Simulation summary

In2AlPSb2 (space group Cm), external pressure of 4 GPa; PET-OMat-S (machine-learned potential); lowest zone-center optical phonon frequency (negative if imaginary) 44.05 cm⁻¹